Calculated properties

- Sr$_{2}$Zn$_{2}$Sb$_{2}$O(10$\bar{1}$1) surface (space group P6$_{3}$/mmc, #194), outermost layer a half layer of SrZn$_{2}$, subsurface O, from the bulk band edges: HSE06 electron affinity χ 2.10 eV
- FeSi$_{2}$(100) surface (space group P4/mmm, #123), outermost layer a half layer of Si, subsurface Fe: r²SCAN outward displacement of the outermost Si atoms relative to the slab centre -0.06 Å
- TlBaSBr (space group R3m, #160): r2SCAN+rVV10 E$_{exf}$ 23.1 meV/Å², E$_{exfol}$/atom 102 meV atom⁻¹, E$_{exf}$ (unrelaxed layer) 30.6 meV/Å², E$_{exf}$ (lower-energy stacking) 24.6 meV/Å²
- Na3Fe(CO3)(PO4) (space group P21/m), (100) surface, ending in O over O and NaFeO2: r2SCAN+U surface energy γ 0.49 J m-2
- kyanite (Al2SiO5) (space group P-1), Mg on Al's site, site 2i at 0.45 0.7 0.7: DD-RSH-CAM (remark: further charges may be stable) ZPL (e⁻ capture at q = 0) 7.74 eV, E$_{rel}$ (e⁻ capture at q = 0) 1.80 eV, mean energy of the phonons coupled to electron capture by a center of charge 0 84 meV, lower bound on the HR factor for electron capture at charge 0 21.5, classical barrier for nonradiative electron capture in the 0 charge state 4.88 eV, emission peak energy for radiative electron capture in charge state 0 5.93 eV
- Cu2Ga2Se3S (space group C2), F on S's site: HSE06 E(-1/+1) - E$_{VBM}$ 1.12 eV, E$_{CBM}$ - E(-1/+1) 0.42 eV
- Sr$_{2.2}$Ba$_{0.8}$V$_{2}$O$_{8}$ (space group R$\bar{3}$m, #166), randomly mixed alloy: r²SCAN (remark: The cell didn't keep the structure that is given, since the atoms of one kind of site moved 0.18 Å together, so its values are those of a distorted form) volume 14.6 A^3/atom
- ZrO2, Mg migration by the interstitial mechanism, monoclinic, charge +2: RPA+ on r2SCAN's orbitals (remark: this method missed its lab check) migration energy barrier for 3D percolation 2.60 eV
- zinc-blende InAs (space group F-43m), neutral As vacancy, As-rich: r2SCAN+rVV10 formation energy before geometry optimization 2.69 eV, change in net magnetic moment 0.9 μB
- clinopyroxene MgGeO$_{3}$(001) surface, outermost layer O, subsurface 2 O, from the bulk band edges: HSE06 ionization potential (IP) 8.28 eV
- MnPt4Zn3 (space group I4/mmm), (101) surface, ending in half a plane of Zn over Pt, Zn, Pt and Mn: r²SCAN outward displacement of the outermost Zn atoms relative to the slab centre -0.18 Å
- TlF (space group Pbcm), (001) surface, ending in TlF over TlF, from the bulk band edges: HSE06 ionization potential (IP) 6.22 eV
- C$_{7}$H$_{12}$Li$_{2}$O$_{11}$S(100) surface (space group P$\bar{1}$, #2), outermost layer a half layer of H, subsurface a half layer of H$_{4}$O$_{4}$, H, HO, 2 C, a half layer of H and O, from the bulk band edges: r2SCAN+rVV10 ionization potential (IP) 5.81 eV
- Cu2Al2SeS3 (space group C2), Al on Cu's site: r2SCAN with HSE06 band edges 0–0 transition energy for hole capture starting from charge state 0 1.52 eV, E$_{rel}$ (h⁺ capture at q = 0) 0.76 eV, ⟨ħω⟩ (h⁺ capture, initial q = 0) 28 meV, classical activation energy for non-radiative capture of a hole by the defect with charge 0 0.19 eV, luminescence peak if a centre of charge 0 captures a hole radiatively 0.76 eV, PL band width W(300 K) for hole capture by the 0 state 0.49 eV
- Ag$_{3}$PSe$_{4}$ (space group Pmn2$_{1}$, #31), Se-site N (N$_{\mathrm{Se}}$), 2a site at x = 0, y = 0.81, z = 0.07, growth conditions giving the lowest defect formation energy: r2SCAN with HSE06 band edges (remark: further charges may be stable) E$_{f}$(q = -1, E$_{F}$ = E$_{VBM}$) 3.06 eV
- WS2 (space group P63/mmc), Cl migration by the interstitial mechanism, bulk 2H, charge -1: r²SCAN (remark: r2SCAN's barrier changed by -0.32 eV from the smaller supercell to the larger, so it may not be converged in the cell's size) 2D migration barrier in the (0 0 1) plane 1.39 eV
- Nb$_{3}$O$_{5}$(112) surface (space group Cc, #9), outermost layer 5 O, subsurface 6 Nb: r²SCAN work function φ 4.17 eV
- Bi$_{3}$SbS$_{6}$(10$\bar{1}$) surface (space group P2$_{1}$/m, #11), outermost layer S, subsurface Bi, from the bulk band edges: r2SCAN+rVV10 ionization potential (IP) 5.67 eV
- bixbyite In$_{2}$O$_{3}$ (space group Ia$\bar{3}$, #206), In-site W (W$_{\mathrm{In}}$), 24d: 0.28, 0, 0.25: HSE06 E(+2/+3) - E$_{VBM}$ 2.23 eV, E$_{CBM}$ - E(+2/+3) 0.36 eV
- Mg$_{2}$SnGeN$_{4}$ (space group Pmn2$_{1}$, #31), Ge vacancy (V$_{\mathrm{Ge}}$), reservoirs: phases into which the host would decompose: r2SCAN with HSE06 band edges E$_{f}$(q = -2, E$_{F}$ = E$_{VBM}$) 11.14 eV, E$_{f}$(q = -3, E$_{F}$ = E$_{VBM}$) 14.81 eV
- h-BN (space group P63/mmc), B on N's site next to a vacancy of N: HSE06 (remark: B_N–v_N(-1) has rearranged away from the named sites) binding energy for B$_{\mathrm{N}}^{-1}$ + V$_{\mathrm{N}}^{0}$ → (B$_{\mathrm{N}}$–V$_{\mathrm{N}}$)$^{-1}$ (isolated defects minus complex) 1.82 eV
- SiSeS (space group P21/c): r2SCAN+rVV10 minimum Si–S interatomic distance 2.14 Å, minimum Si–Se interatomic distance 2.27 Å
- Dy3AgGeS7 (space group P63), Fe on Dy's site: r2SCAN with HSE06 band edges (remark: 4f levels left out) E(-2/-1) - E$_{VBM}$ 2.37 eV, E$_{CBM}$ - E(-2/-1) 0.56 eV
- Sr$_{4}$Ta$_{2}$O$_{9}$ (space group P6$_{3}$/m, #176), Ta-site vanadium: r2SCAN with HSE06 band edges (remark: further charges may be stable) number of unpaired spins in charge state +2 0.00, number of unpaired spins in charge state +1 1, number of unpaired spins in charge state 0 0.00, number of unpaired spins in charge state -1 1, number of unpaired spins in charge state -2 2, number of unpaired spins in charge state -4 2
- Ag$_{2}$GaBSe$_{4}$(101) surface (space group I$\bar{4}$, #82), outermost layer Ag, subsurface Se and Ag, from the bulk band edges: r²SCAN electron affinity χ 3.88 eV
- AgCuAl2Te4 (space group I-4), Cu vacancy: DD-RSH-CAM acceptor ionization energy (-1/0) 0.08 eV, E$_{CBM}$ - E(-1/0) 2.47 eV
- ordered Hf$_{0.5}$Zr$_{0.5}$O$_{2}$ (space group Cmmm, #65), Zr-site Al (Al$_{\mathrm{Zr}}$): r2SCAN with HSE06 band edges number of unpaired spins in charge state +1 0.00, number of unpaired spins in charge state 0 1, number of unpaired spins in charge state -1 0.00
- BaLaAgSe3 (space group Cmcm), (130) surface, ending in Ag over BaSe, from the bulk band edges: r2SCAN+rVV10 electron affinity χ 2.67 eV
- PtS$_{2}$ (space group R$\bar{3}$m, #166), S-site Br (Br$_{\mathrm{S}}$): r2SCAN+rVV10 with HSE06 band edges 0–0 transition energy for hole capture starting from charge state 0 1.33 eV, E$_{rel}$ (h⁺ capture at q = 0) 0.46 eV, ⟨ħω⟩ (h⁺ capture, initial q = 0) 25 meV, lower-bound Huang-Rhys factor for capture of a hole by the defect with charge 0 18.8, classical activation energy for non-radiative capture of a hole by the defect with charge 0 0.41 eV, luminescence peak if a centre of charge 0 captures a hole radiatively 0.87 eV
- Nb3SeBr4Cl3 (space group P3m1): r2SCAN+rVV10 center-to-center distance between adjacent layers in the bulk 6.30 Å, shortest interatomic distance between layers 3.49 Å
- Rb$_{3}$Tl$_{2}$I$_{5}$ (space group C2/m, #12), Tl-site Tb (Tb$_{\mathrm{Tl}}$): r2SCAN+rVV10 with HSE06 band edges (remark: further charges may be stable) 0–0 transition energy for hole capture starting from charge state +1 2.96 eV, E$_{rel}$ (h⁺ capture at q = +1) 0.47 eV, ⟨ħω⟩ (h⁺ capture, initial q = +1) 12 meV, lower-bound Huang-Rhys factor for capture of a hole by the defect with charge +1 40.9, classical activation energy for non-radiative capture of a hole by the defect with charge +1 3.29 eV, luminescence peak if a centre of charge +1 captures a hole radiatively 2.49 eV
- alpha-quartz-type BAsO$_{4}$(10$\bar{1}$2) surface, outermost layer O, subsurface O and BAsO$_{4}$, from the bulk band edges: HSE06 electron affinity χ 4.74 eV